{"formula": "ordered GeS0.5Te0.5", "sg": "P4/mmm", "case": "at p = 1.5 GPa", "xc": "PBE", "relative volume variation [%]": -2.597}
{"formula": "CuCdGaO3", "sg": "P3m1", "case": "at p = 12 GPa", "xc": "r²SCAN", "relative volume variation [%]": -6.666}
{"formula": "ordered Ga1.5Al0.5NAs", "sg": "P3m1", "case": "at p = 2.5 GPa", "xc": "PBE", "relative volume variation [%]": -2.719}
{"formula": "YLuAl2O6", "sg": "I-42m", "case": "at 10 GPa", "xc": "PBE", "relative volume variation [%]": -4.532}
{"formula": "Al4C2Ge", "sg": "R3m", "case": "at 16 GPa", "xc": "LDA", "relative volume variation [%]": -12.18}
{"formula": "AlB2As3", "sg": "P-6m2", "case": "at p = 1 GPa", "xc": "PBE+D3(BJ)", "relative volume variation [%]": -2.211}
{"formula": "NbMoN2", "sg": "P-6m2", "case": "at p = 15 GPa", "xc": "PBEsol", "relative volume variation [%]": -3.892}
{"formula": "NbW2CN2", "sg": "P3m1", "case": "at p = 8 GPa", "xc": "r²SCAN", "relative volume variation [%]": -2.979}
{"formula": "Sr2MgWO6", "sg": "I4/m", "case": "at 10 GPa", "xc": "PBE", "relative volume variation [%]": -6.381}
{"formula": "Tl2LiInCl6", "sg": "P-3m1", "case": "at p = 6 GPa", "xc": "PBE", "relative volume variation [%]": -22.20}
{"formula": "PbMgS2", "sg": "R3m", "case": "at p = 8 GPa", "xc": "LDA", "relative volume variation [%]": -13.42}
{"formula": "HfGeSi2O8", "sg": "P3m1", "case": "at 3 GPa", "xc": "r²SCAN", "relative volume variation [%]": -2.303}
{"formula": "ordered InP0.5Sb0.5", "sg": "P3m1", "case": "at p = 1 GPa", "xc": "LDA", "relative volume variation [%]": -1.717}
{"formula": "Zr2HfO6", "sg": "P-3m1", "case": "at p = 10 GPa", "xc": "PBE", "relative volume variation [%]": -3.778}
{"formula": "ordered Si3.5Ge0.5C3", "sg": "R3m", "case": "at p = 2 GPa", "xc": "rev-vdW-DF2", "relative volume variation [%]": -4.027}
{"formula": "t-HfO2", "case": "at p = 4 GPa", "xc": "PBE", "relative volume variation [%]": -2.143}
{"formula": "Mg3SSeTe", "sg": "P3m1", "case": "at p = 0.5 GPa", "xc": "PBE", "relative volume variation [%]": -1.133}
{"formula": "W2SeTe3", "sg": "P3m1", "case": "at 4 GPa", "xc": "PBE+D3(BJ)", "relative volume variation [%]": -6.140}
{"formula": "HfNb4C2N3", "sg": "R3m", "case": "at 16 GPa", "xc": "PBEsol", "relative volume variation [%]": -4.559}
{"formula": "In2GaSeS3", "sg": "P3m1", "case": "at p = 4.5 GPa", "xc": "PBE+D3(BJ)", "relative volume variation [%]": -8.867}
{"formula": "NbMo3S7Se", "sg": "P3m1", "case": "at p = 2 GPa", "xc": "PBE+D3(BJ)", "relative volume variation [%]": -3.306}
{"formula": "MgSnS2", "sg": "P4/nmm", "case": "at p = 6 GPa", "xc": "r2SCAN+rVV10", "relative volume variation [%]": -19.13}
{"formula": "MnGa2SiO6", "sg": "P-6m2", "case": "at p = 6 GPa", "xc": "PBEsol", "relative volume variation [%]": -4.062}
{"formula": "Na2Mn3VO8", "sg": "R-3m", "case": "at p = 8 GPa", "xc": "PBEsol", "relative volume variation [%]": -5.005}
{"formula": "ordered In0.25Ga0.75Se0.625S0.375", "sg": "P3m1", "case": "at p = 1 GPa", "xc": "PBE+D3(BJ)", "relative volume variation [%]": -2.996}
{"formula": "MgCd2S3", "sg": "P63mc", "case": "at p = 6 GPa", "xc": "r²SCAN", "relative volume variation [%]": -7.968}
{"formula": "AuCo4In3", "sg": "P-6m2", "case": "at p = 2.5 GPa", "xc": "PBEsol", "relative volume variation [%]": -2.481}
{"formula": "MoO2Se", "sg": "P4/mmm", "case": "at p = 15 GPa", "xc": "PBE", "relative volume variation [%]": -8.782}
{"formula": "TaWAs2Cl2", "sg": "P-6m2", "case": "at p = 8 GPa", "xc": "PBE+D3(BJ)", "relative volume variation [%]": -9.444}
{"formula": "Cs4TiSnCl12", "sg": "P4/mmm", "case": "at p = 2 GPa", "xc": "PBEsol", "relative volume variation [%]": -10.93}
{"formula": "BiO2", "sg": "P42/mnm", "case": "at 8 GPa", "xc": "r²SCAN", "relative volume variation [%]": -5.097}
{"formula": "Pb2SSe", "sg": "P4/mmm", "case": "at 4 GPa", "xc": "r²SCAN", "relative volume variation [%]": -6.196}